DFT results

PBE0-1/3 run on BaSr2Hf3O9 (space group P4/mmm) finished: calculated minimum vertical band gap = 7.111 eV
MVS run on Sn3Se3S2Te (space group P1) finished: calculated band gap = 1.23 eV
PBEsol run on hexagonal Ti₄C₂SbTe (space group P6̄m2, No. 187), cell parameters taken from Hf₄C₂SbTe finished: room-temperature resistivity = 52.7 μΩ-cm
HSE06 run on tetragonal WGe₂ (space group I4/mmm, No. 139), biaxially strained by -1% in the (001) plane (remark: without LO-TO splitting) finished: highest phonon wavenumber at q = 0 (without LO–TO splitting) = 283 cm⁻¹